Relaxed structures from a DFT study of Si on Hf's site near the interface of amorphous HfO2 on amorphous InGaZn4O7

They can include metastable forms and reference structures, such as a clean host or a free molecule. Learned potentials proposed many of the starting structures, and made any amorphous part.

A periodic cell (Ga11Hf39In11O157SiZn44, charge -1, net moment 1 μB), relaxed in r2SCAN:
263
Lattice="11 0 0 0 11 0 0 0 26.5684" pbc="T T T"
O 4.398 8.551 0.119
O 2.905 6.46 0.645
O 10.912 7.116 0.568
In 1.477 2.571 0.739
O 9.704 9.503 0.889
O 6.74 8.955 0.959
Zn 0.115 10.827 1.045
Zn 7.323 7.098 1.141
O 1.864 9.965 1.249
O 6.143 5.542 1.287
Zn 5.862 1.773 1.447
O 1.27 4.492 1.414
Zn 2.852 8.355 1.453
O 5.155 10.959 1.496
In 7.973 10.492 1.622
O 10.841 1.614 1.949
Zn 4.409 6.017 1.977
Zn 3.29 0.06 2.077
O 7.783 1.459 2.236
Zn 10.138 7.942 2.207
O 2.611 1.871 2.364
O 5.368 3.254 2.533
O 8.868 4.149 2.645
Zn 5.509 9.144 2.577
Ga 9.276 2.383 2.73
Zn 6.895 4.368 2.698
O 8.395 7.27 2.78
O 4.195 7.801 2.869
Zn 1.456 5.192 3.172
Zn 0.963 1.849 3.641
O 3.44 5.409 3.575
O 0.1 6.526 3.628
O 7.018 9.983 3.599
In 3.713 3.207 3.712
O 10.249 9.188 3.902
O 3.952 10.598 3.945
In 9.003 5.739 4.117
Zn 5.744 0.235 4.423
O 1.683 3.526 4.358
O 9.935 1.894 4.458
O 2.168 8.394 4.537
O 7.051 4.91 4.604
Ga 3.56 7.021 4.642
Zn 8.201 8.78 4.555
Zn 10.147 10.966 4.701
Ga 0.394 7.965 4.763
O 1.253 0.328 5.047
O 5.023 2.067 5.002
Ga 2.729 10.06 5.152
Zn 6.369 3.373 5.486
O 8.242 7.231 5.682
O 5.026 7.419 5.716
Zn 1.009 4.708 5.83
O 10.011 4.991 5.842
O 8.865 10.379 6.05
Zn 9.542 3.084 6.069
O 2.362 6.109 6.104
Zn 6.491 6.161 6.101
O 5.973 10.834 6.426
Ga 1.161 1.385 6.603
O 0.085 7.966 6.577
O 7.76 2.428 6.689
Zn 4.662 1.362 6.758
O 5.327 4.507 6.846
Ga 7.681 0.519 6.903
O 0.448 3.038 6.86
Zn 5.293 8.96 6.878
O 3.267 9.531 6.876
O 2.833 1.163 7.345
In 9.425 6.602 7.338
Zn 3.674 5.33 7.378
Zn 10.181 9.613 7.363
Zn 1.941 7.736 7.508
O 0.039 0.375 7.678
O 7.557 5.63 7.984
In 6.547 3.736 8.448
O 5.204 2.074 8.495
Ga 2.659 10.545 8.462
Zn 0.636 3.949 8.639
O 3.397 6.915 8.613
O 6.174 8.393 8.633
O 7.747 0.289 8.713
O 10.645 5.602 8.72
O 9.359 8.454 8.741
O 2.588 4.202 8.839
O 1.433 9.198 8.824
Zn 3.316 2.439 9.217
Ga 0.23 0.999 9.421
Zn 5.795 0.529 9.459
Zn 4.398 8.353 9.573
O 4.185 10.323 9.615
In 6.737 6.509 9.715
O 2.047 0.885 9.795
O 10.706 2.689 9.776
In 7.742 9.387 9.892
O 5.302 4.979 10.017
In 3.248 5.644 10.332
In 10.928 9.023 10.29
Zn 8.271 1.414 10.425
O 7.355 3.196 10.428
O 10.121 10.996 10.447
Ga 10.303 5.948 10.476
O 8.475 6.066 10.927
O 0.61 7.165 10.931
O 6.861 0.034 11.008
O 4.042 2.247 11.078
O 3.816 7.556 11.292
O 6.509 7.882 11.292
Zn 5.594 3.463 11.395
In 3.409 0.118 11.515
O 9.118 8.928 11.531
Zn 10.849 2.693 11.719
Zn 8.474 4.236 11.782
O 10.499 4.617 11.765
O 1.699 9.955 11.945
Zn 2.094 8.061 12.026
O 2.455 4.861 12.125
O 9.134 1.857 12.209
Zn 2.718 2.886 12.381
Zn 9.48 10.691 12.376
Zn 8.224 7.485 12.48
Ga 5.197 8.035 12.657
O 4.821 9.864 12.859
Zn 6.414 10.968 12.87
O 1.05 2 13.025
Zn 0.693 5.464 13.033
O 5.18 4.238 13.159
O 3.602 1.073 13.453
O 6.433 1.896 13.539
O 1.357 7.208 13.602
Zn 1.277 10.954 13.672
Ga 8.279 2.104 13.838
O 8.224 4.082 13.769
Zn 3.598 5.291 13.772
O 8.076 10.934 13.797
O 9.459 6.708 13.868
O 6.789 8.049 13.859
O 4.16 7.198 13.979
O 10.53 10.042 13.981
Zn 10.702 8.137 14.218
O 2.974 3.385 14.416
Zn 6.489 4.839 14.405
Hf 4.798 2.394 14.57
Zn 4.133 10.541 14.624
O 0.047 4.408 14.697
O 2.436 9.739 14.906
Hf 1.178 2.761 15.046
Hf 2.571 7.619 15.233
O 9.493 1.825 15.299
Hf 9.335 5.287 15.28
Si 7.112 7.842 15.437
Hf 9.12 10.537 15.476
O 1.094 0.858 15.617
O 7.247 6.202 15.648
O 2.755 5.721 15.755
O 8.533 8.585 15.808
O 4.917 0.829 15.949
O 5.515 3.769 15.872
O 0.673 7.969 16.02
O 8.203 4.029 16.479
O 6.028 8.515 16.45
O 7.738 0.523 16.626
Hf 1.511 10.203 16.827
O 1.876 3.259 16.907
O 10.44 9.995 16.911
O 3.123 8.601 17.018
O 9.814 6.087 17.106
Hf 8.849 2.27 17.235
O 5.01 6.105 17.254
Hf 6.471 4.675 17.507
Hf 3.204 4.835 17.485
Hf 10.433 7.927 17.618
Hf 5.991 0.62 17.706
Hf 4.767 7.98 17.9
O 2.019 0.612 18.122
O 10.343 3.565 18.061
O 7.064 2.586 18.219
O 10.116 1.084 18.36
Hf 0.941 2.219 18.516
O 4.772 3.99 18.522
O 0.938 9.014 18.551
O 4.986 10.03 18.607
O 2.765 6.254 18.744
O 7.636 5.822 18.798
O 8.912 8.598 18.907
O 7.423 0.198 19.149
Hf 9.554 5.131 19.171
O 5.078 1.525 19.314
O 0.116 6.685 19.326
O 2.235 3.752 19.361
Hf 9.271 10.607 19.562
O 5.61 7.509 19.777
Hf 4.117 3.183 20.248
O 8.655 3.499 20.235
Hf 7.67 7.651 20.276
Hf 7.186 1.943 20.43
Hf 1.703 5.535 20.352
Hf 4.393 10.853 20.415
O 0.615 1.89 20.505
Hf 1.125 8.741 20.46
O 2.455 10.237 20.594
O 10.843 4.608 20.795
O 8.965 1.054 20.92
O 8.886 6.314 21.015
O 10.846 10.244 20.954
O 5.899 3.429 21.122
O 2.55 7.438 21.121
O 3.377 1.528 21.199
O 8.32 9.46 21.259
O 3.47 4.854 21.401
O 6.092 0.48 21.466
Hf 10.025 2.7 21.543
Hf 4.679 7.265 21.661
O 4.753 9.351 21.745
Hf 1.6 0.676 21.872
O 10.946 7.834 22.058
O 6.709 7.908 22.156
O 1.295 5.682 22.502
O 7.793 2.494 22.631
O 5.773 5.816 22.592
Hf 10.103 5.882 22.607
Hf 6.599 9.954 22.675
O 1.55 2.946 22.756
Hf 9.945 9.786 22.845
O 10.797 1.007 22.945
Hf 6.486 4.014 23.036
O 1.448 9.64 22.986
O 10.209 3.849 23.227
Hf 2.759 4.339 23.321
O 3.716 7.393 23.436
Hf 1.644 7.571 23.375
O 8.286 10.793 23.528
O 4.577 3.355 23.585
O 8.239 5.404 23.563
O 8.895 8.144 23.729
O 2.421 0.816 23.778
Hf 7.091 7.047 24.107
O 5.723 0.554 24.227
Hf 0.422 2.361 24.462
O 10.966 6.697 24.525
O 6.111 8.877 24.494
Hf 7.731 1.391 24.639
Hf 4.082 1.736 24.834
O 2.449 5.684 24.822
O 10.704 9.723 24.812
O 7.129 3.45 25.009
Zn 9.089 4.049 24.968
Hf 1.803 10.332 25.047
O 9.502 2.017 25.145
O 5.598 6.014 25.213
O 2.115 8.331 25.235
O 2.371 2.993 25.276
Hf 3.925 7.094 25.483
O 10.979 4.063 25.721
Hf 9.839 8.095 25.663
O 3.661 10.943 25.78
O 8.144 7.056 25.923
O 0.859 0.923 26.025
Hf 5.566 10.114 26.099
O 7.3 0.306 26.292
Zn 5.867 4.322 26.312
O 4.989 2.555 26.39
Hf 1.051 5.683 26.366

A periodic cell (Ga11Hf39In11O157SiZn44), relaxed in r2SCAN:
263
Lattice="11 0 0 0 11 0 0 0 26.5684" pbc="T T T"
O 4.357 8.579 0.175
O 10.92 7.1 0.546
O 2.922 6.463 0.666
In 1.438 2.493 0.824
O 6.744 8.956 0.931
O 9.703 9.484 0.85
Zn 0.159 10.754 1.05
Zn 7.325 7.098 1.115
O 6.156 5.535 1.305
Zn 5.888 1.773 1.419
O 1.252 4.454 1.47
Zn 2.835 8.335 1.478
O 5.14 10.964 1.523
O 1.83 9.925 1.577
In 7.98 10.496 1.567
O 10.847 1.553 2.015
Zn 4.411 6.016 1.966
Zn 3.302 0.047 2.164
Zn 10.166 7.928 2.168
O 7.797 1.431 2.285
O 2.614 1.858 2.46
Zn 5.523 9.14 2.531
O 5.407 3.222 2.578
O 8.896 4.117 2.672
Zn 6.921 4.365 2.689
Ga 9.293 2.35 2.763
O 8.425 7.252 2.776
O 4.243 7.784 2.903
Zn 1.479 5.166 3.205
O 3.455 5.406 3.616
O 0.128 6.507 3.646
O 7.051 9.959 3.58
Zn 0.983 1.844 3.703
In 3.739 3.2 3.731
O 10.266 9.171 3.898
O 4.006 10.584 4.01
In 9.058 5.709 4.111
Zn 5.802 0.24 4.393
O 1.725 3.519 4.445
Zn 8.22 8.69 4.438
O 9.965 1.881 4.505
O 7.099 4.894 4.613
Ga 3.632 7.032 4.627
O 2.204 8.351 4.583
Zn 10.164 10.94 4.702
Ga 0.415 7.958 4.76
O 5.046 2.062 5.036
O 1.281 0.302 5.09
Ga 2.751 10.033 5.161
Zn 6.381 3.372 5.463
O 8.298 7.208 5.664
O 5.065 7.384 5.744
Zn 1.077 4.704 5.914
O 10.073 4.974 5.855
Zn 9.586 3.081 6.091
Zn 6.552 6.151 6.09
O 8.931 10.403 6.098
O 2.415 6.109 6.268
O 6.038 10.853 6.398
Ga 1.209 1.369 6.633
O 0.118 7.951 6.574
O 7.79 2.441 6.718
Zn 4.714 1.324 6.785
Zn 5.38 8.989 6.786
Ga 7.728 0.522 6.916
O 0.481 3.011 6.928
O 5.363 4.499 6.868
O 3.32 9.499 6.874
In 9.491 6.591 7.319
O 2.883 1.15 7.381
Zn 10.242 9.593 7.364
Zn 3.751 5.337 7.491
Zn 2.052 7.709 7.54
O 0.127 0.335 7.718
O 7.634 5.563 7.95
In 6.601 3.681 8.412
O 6.375 8.39 8.409
O 5.267 2.026 8.535
Ga 2.723 10.489 8.451
O 7.783 0.31 8.73
Zn 0.671 3.899 8.716
O 10.672 5.554 8.732
O 9.449 8.418 8.751
O 1.505 9.132 8.832
O 2.628 4.183 8.876
O 3.544 6.953 8.857
Zn 3.367 2.406 9.221
Ga 0.303 0.954 9.453
O 4.272 10.297 9.544
Zn 5.862 0.528 9.595
In 6.738 6.486 9.593
Zn 4.69 8.392 9.572
O 2.111 0.816 9.824
In 7.784 9.368 9.811
O 10.75 2.621 9.869
O 5.344 4.917 9.971
In 10.999 8.956 10.306
Zn 8.345 1.451 10.39
O 7.396 3.191 10.414
In 3.289 5.546 10.442
O 10.197 10.905 10.419
Ga 10.306 5.92 10.468
O 8.448 6.16 10.858
O 0.603 7.108 11.019
O 6.137 7.949 10.961
O 7.072 0.031 11.081
O 4.052 2.213 11.09
Zn 5.586 3.448 11.357
In 3.42 0.071 11.488
O 9.025 8.901 11.515
Zn 8.382 4.354 11.703
Zn 10.813 2.675 11.835
O 10.388 4.578 11.761
O 1.693 9.834 11.916
O 2.244 4.659 12.08
O 3.762 6.922 12.063
Zn 2.117 7.973 12.168
Zn 9.413 10.693 12.235
O 9.11 1.692 12.281
O 4.9 9.892 12.34
Zn 2.7 2.744 12.449
Zn 8.26 7.413 12.464
Ga 5.114 8.095 12.689
Zn 6.474 10.811 12.93
O 5.151 4.169 13.121
Zn 0.475 5.575 13.089
O 0.991 1.871 13.155
O 3.669 0.968 13.46
Zn 1.138 10.889 13.544
O 8.1 4.219 13.639
Zn 3.472 5.237 13.565
O 6.532 1.665 13.672
O 1.288 7.255 13.747
O 6.601 7.361 13.654
Ga 8.232 2.376 13.799
O 9.56 6.669 13.759
O 10.296 10.141 13.884
Zn 6.353 5.107 14.318
Zn 10.614 8.215 14.334
O 4.082 8.491 14.318
O 7.334 9.654 14.306
O 2.964 3.284 14.426
Hf 4.821 2.343 14.586
O 10.941 4.4 14.726
Zn 4.015 10.428 14.697
O 9.269 1.669 15.134
Hf 1.122 2.849 15.113
O 2.056 10.13 15.111
Si 7.151 7.987 15.209
Hf 9.24 5.402 15.358
O 3.118 5.913 15.376
Hf 2.516 7.831 15.364
Hf 8.854 10.507 15.369
O 7.286 6.252 15.654
O 5.402 3.863 15.824
O 8.716 8.327 15.776
O 4.837 0.861 15.987
O 0.617 8.13 16.132
O 0.622 1.323 16.257
O 8.202 3.952 16.323
O 6.134 8.572 16.355
O 7.651 0.541 16.608
O 10.132 10.083 16.791
O 1.947 3.465 16.872
Hf 1.204 10.45 16.954
O 3.133 8.642 17.128
Hf 8.87 2.211 17.189
Hf 3.398 4.888 17.161
O 9.823 6.077 17.154
O 5.109 6.191 17.267
Hf 6.521 4.682 17.46
Hf 10.196 8.024 17.555
Hf 5.971 0.679 17.715
Hf 4.904 8.098 17.817
O 10.3 3.574 18.03
O 2.125 0.672 18.213
O 7.114 2.645 18.178
O 10.109 1.096 18.429
Hf 0.974 2.28 18.421
O 4.769 4.02 18.442
O 2.538 6.083 18.377
O 0.463 9.339 18.617
O 5.055 10.075 18.597
O 7.641 5.758 18.776
O 8.713 8.647 18.859
O 7.466 0.286 19.137
Hf 9.542 5.13 19.189
O 5.088 1.566 19.317
O 2.209 3.661 19.449
O 0.111 6.854 19.357
Hf 9.299 10.614 19.576
O 5.627 7.561 19.739
Hf 4.1 3.2 20.171
Hf 1.73 5.567 20.158
O 8.66 3.504 20.27
Hf 7.641 7.701 20.32
Hf 1.036 8.695 20.399
Hf 4.336 10.861 20.378
O 0.63 1.902 20.489
Hf 7.187 1.949 20.465
O 2.407 10.207 20.488
O 10.876 4.646 20.747
O 2.611 7.468 20.777
O 8.96 1.035 20.984
O 8.892 6.339 20.985
O 10.861 10.28 21.033
O 5.872 3.443 21.119
O 3.359 1.52 21.181
O 3.55 5.031 21.217
O 8.342 9.453 21.259
O 6.055 0.462 21.44
Hf 10.067 2.675 21.509
Hf 4.621 7.287 21.578
Hf 1.591 0.622 21.795
O 4.648 9.374 21.755
O 10.905 7.931 22.087
O 6.644 7.976 22.167
O 1.318 5.843 22.393
Hf 10.144 5.861 22.528
O 5.742 5.853 22.578
O 7.714 2.465 22.651
Hf 6.439 10.013 22.75
Hf 9.812 9.834 22.808
O 10.849 1.096 22.925
O 1.719 3.22 22.929
Hf 6.481 4.047 23.011
O 1.657 9.669 22.956
O 10.248 3.865 23.174
Hf 2.917 4.661 23.175
O 3.573 7.216 23.341
Hf 1.535 7.661 23.426
O 8.234 5.427 23.503
O 8.187 10.808 23.544
O 4.58 3.444 23.635
O 2.336 0.955 23.764
O 8.802 8.202 23.757
Hf 7.057 7.052 24.074
O 5.658 0.515 24.231
Hf 0.516 2.421 24.45
O 10.935 6.687 24.499
O 5.926 8.819 24.525
Hf 7.718 1.452 24.639
O 10.749 9.638 24.689
Hf 4.014 1.838 24.852
Zn 9.11 4.07 24.909
O 2.448 5.656 24.887
O 7.153 3.507 24.997
Hf 1.797 10.392 24.957
O 9.514 2.025 25.065
O 5.558 6.038 25.216
O 2.14 8.384 25.248
Hf 3.9 7.148 25.466
O 2.362 2.883 25.56
Hf 9.818 8.073 25.624
O 10.957 4.064 25.724
O 3.604 10.987 25.779
O 8.133 7.021 25.906
O 0.796 0.84 26.039
Hf 5.502 10.149 26.093
O 7.24 0.356 26.306
Zn 5.875 4.357 26.277
O 5.061 2.562 26.377
Hf 1.054 5.622 26.401

A periodic cell (Ga11Hf39In11O157SiZn44), relaxed in r2SCAN:
263
Lattice="11 0 0 0 11 0 0 0 26.5684" pbc="T T T"
O 4.362 8.592 0.146
O 10.913 7.141 0.582
O 2.884 6.487 0.66
In 1.502 2.568 0.751
O 9.69 9.525 0.913
O 6.727 8.971 0.957
Zn 0.114 10.838 1.039
Zn 7.316 7.119 1.146
O 6.144 5.559 1.313
Zn 5.877 1.793 1.433
O 1.27 4.491 1.418
O 1.828 9.98 1.389
Zn 2.815 8.371 1.468
O 5.157 10.981 1.53
In 7.955 10.512 1.62
O 10.858 1.624 1.964
Zn 4.4 6.043 1.961
Zn 3.293 0.067 2.1
Zn 10.145 7.971 2.208
O 7.792 1.465 2.281
O 2.627 1.885 2.384
O 5.406 3.248 2.57
O 8.893 4.156 2.639
Zn 5.494 9.154 2.573
Ga 9.295 2.391 2.729
Zn 6.918 4.384 2.693
O 8.404 7.284 2.79
O 4.183 7.811 2.87
Zn 1.458 5.19 3.17
Zn 0.978 1.851 3.65
O 3.438 5.41 3.563
O 0.112 6.534 3.634
O 7.022 9.98 3.598
In 3.725 3.22 3.704
O 10.244 9.199 3.933
O 3.971 10.6 3.965
In 9.035 5.735 4.106
Zn 5.762 0.26 4.401
O 1.702 3.527 4.374
O 9.949 1.9 4.467
Zn 8.193 8.737 4.494
O 7.093 4.905 4.607
Ga 3.564 7.023 4.618
O 2.172 8.395 4.553
Zn 10.128 10.977 4.714
Ga 0.399 7.972 4.771
O 5.014 2.08 5.013
O 1.272 0.335 5.054
Ga 2.736 10.062 5.15
Zn 6.366 3.379 5.452
O 8.281 7.223 5.662
O 5.039 7.406 5.662
Zn 1.037 4.7 5.849
O 10.042 4.977 5.832
Zn 9.558 3.08 6.068
O 2.38 6.106 6.115
Zn 6.517 6.179 6.082
O 8.868 10.432 6.095
O 5.992 10.866 6.391
Ga 1.195 1.37 6.615
O 0.102 7.964 6.584
O 7.772 2.445 6.711
Zn 4.69 1.348 6.771
O 5.356 4.512 6.822
Zn 5.31 8.976 6.784
O 0.464 3.016 6.87
O 3.282 9.543 6.874
Ga 7.664 0.534 6.955
In 9.457 6.589 7.313
Zn 10.183 9.61 7.333
O 2.864 1.171 7.38
Zn 3.728 5.354 7.368
Zn 1.997 7.723 7.515
O 0.089 0.343 7.681
O 7.609 5.592 7.944
In 6.601 3.727 8.396
O 6.276 8.369 8.357
O 5.269 2.075 8.489
Ga 2.694 10.506 8.486
O 3.48 6.912 8.606
Zn 0.652 3.895 8.655
O 10.707 5.579 8.674
O 9.351 8.447 8.709
O 7.69 0.33 8.779
O 2.601 4.181 8.834
O 1.472 9.15 8.844
Zn 3.321 2.403 9.173
Ga 0.27 0.962 9.425
In 6.757 6.551 9.619
Zn 4.569 8.338 9.583
O 4.234 10.3 9.638
Zn 5.77 0.628 9.661
O 2.069 0.826 9.808
O 10.716 2.64 9.808
In 7.686 9.412 9.825
O 5.346 4.982 9.947
In 10.876 8.946 10.21
In 3.262 5.613 10.31
O 7.426 3.212 10.414
Ga 10.335 5.91 10.421
O 10.129 10.922 10.365
Zn 8.286 1.432 10.476
O 8.511 6.145 10.785
O 0.588 7.151 10.931
O 6.237 8.172 10.873
O 4.11 2.148 10.973
O 6.932 0.053 11.167
Zn 5.6 3.452 11.251
O 3.728 7.466 11.285
In 3.441 0.024 11.54
O 9.012 8.925 11.531
Zn 8.396 4.41 11.739
O 10.464 4.609 11.746
Zn 10.862 2.695 11.76
Zn 2.062 8.072 12.023
O 1.672 9.97 11.999
O 2.486 4.779 12.122
Zn 9.55 10.678 12.242
O 9.198 1.654 12.31
Zn 2.867 2.805 12.38
Zn 8.258 7.401 12.476
Ga 5.159 7.766 12.543
O 6.561 6.613 12.902
O 4.859 9.615 12.948
O 1.145 2.009 12.992
Zn 0.685 5.452 13.032
Zn 6.537 10.598 13.016
O 5.238 3.89 13.074
O 3.85 1.048 13.364
O 1.345 7.208 13.591
O 8.215 4.143 13.685
Zn 1.201 10.985 13.687
Zn 3.658 5.157 13.754
O 6.749 1.417 13.87
Ga 8.375 2.3 13.856
O 9.535 6.77 13.863
O 10.305 10.112 13.933
O 4.121 7.038 14.013
Zn 6.429 5.157 14.153
Zn 10.749 8.205 14.203
Hf 5.013 2.336 14.544
O 3.111 3.326 14.484
O 7.437 9.265 14.483
Zn 4.131 10.508 14.621
O 0.001 4.359 14.663
O 2.404 9.738 14.853
Hf 1.284 2.817 15.054
Hf 2.572 7.595 15.229
O 9.409 1.669 15.276
Hf 9.337 5.369 15.303
O 1.168 0.896 15.532
Hf 9.022 10.443 15.533
O 7.346 6.443 15.557
O 5.669 3.873 15.686
Si 7.297 8.082 15.694
O 2.571 5.717 15.821
O 4.875 0.812 15.997
O 0.666 8.059 16.005
O 8.755 8.481 16.333
O 8.229 4.04 16.402
O 7.695 0.458 16.668
O 6.109 8.561 16.689
O 10.46 10.134 16.815
Hf 1.527 10.239 16.793
O 1.817 3.286 16.941
O 3.138 8.63 16.974
O 9.912 6.066 17.122
Hf 8.812 2.26 17.214
O 4.977 6.096 17.188
Hf 6.452 4.652 17.431
Hf 3.144 4.883 17.519
Hf 10.412 7.967 17.599
Hf 5.937 0.538 17.74
Hf 4.697 7.917 17.973
O 1.965 0.667 18.099
O 10.276 3.559 18.081
O 7.053 2.606 18.18
O 10.065 1.102 18.382
O 4.736 3.949 18.425
Hf 0.887 2.255 18.541
O 0.893 9.105 18.529
O 7.636 5.8 18.718
O 4.897 10.011 18.681
O 2.875 6.352 18.804
O 8.994 8.636 19.032
O 7.386 0.207 19.192
Hf 9.526 5.151 19.172
O 5.079 1.532 19.325
O 2.199 3.844 19.349
O 0.153 6.729 19.352
Hf 9.248 10.653 19.612
O 5.613 7.496 19.812
Hf 4.096 3.22 20.21
O 8.613 3.531 20.258
Hf 7.662 7.716 20.318
Hf 7.147 1.966 20.438
Hf 1.681 5.607 20.375
Hf 1.069 8.778 20.442
O 0.572 1.947 20.529
Hf 4.352 10.886 20.456
O 2.412 10.275 20.616
O 10.808 4.653 20.821
O 8.925 1.09 20.963
O 8.845 6.338 21.005
O 10.822 10.291 20.988
O 5.861 3.468 21.111
O 3.321 1.597 21.156
O 2.506 7.501 21.152
O 8.275 9.51 21.314
O 3.457 4.885 21.402
O 6.051 0.527 21.511
Hf 9.976 2.744 21.565
Hf 4.657 7.295 21.684
O 4.729 9.378 21.769
Hf 1.565 0.722 21.881
O 10.903 7.866 22.063
O 6.684 7.938 22.187
O 1.276 5.715 22.507
O 5.732 5.852 22.639
Hf 10.076 5.913 22.599
O 7.76 2.529 22.651
Hf 6.57 9.992 22.707
O 1.534 2.972 22.801
Hf 9.919 9.828 22.88
O 10.781 1.042 22.988
Hf 6.453 4.046 23.035
O 1.391 9.677 23.002
O 10.181 3.884 23.249
Hf 2.749 4.377 23.314
Hf 1.613 7.611 23.373
O 3.682 7.421 23.451
O 4.555 3.381 23.605
O 8.213 5.445 23.555
O 8.257 10.835 23.569
O 2.482 0.811 23.742
O 8.864 8.19 23.763
Hf 7.066 7.078 24.135
O 5.691 0.575 24.268
Hf 0.372 2.423 24.493
O 10.952 6.731 24.529
O 6.076 8.905 24.523
Hf 7.699 1.437 24.66
O 2.437 5.7 24.838
O 10.68 9.757 24.842
Hf 4.058 1.767 24.857
O 7.097 3.501 25.014
Zn 9.046 4.11 24.983
Hf 1.781 10.373 25.012
O 9.461 2.063 25.183
O 2.095 8.38 25.238
O 2.335 2.998 25.312
O 5.574 6.068 25.257
Hf 3.893 7.139 25.494
O 10.931 4.112 25.737
Hf 9.829 8.113 25.672
O 3.616 10.992 25.836
O 8.144 7.054 25.94
O 0.838 0.941 26.026
Hf 5.53 10.15 26.116
O 7.254 0.367 26.33
Zn 5.839 4.363 26.317
O 4.967 2.6 26.418
Hf 1.035 5.697 26.375
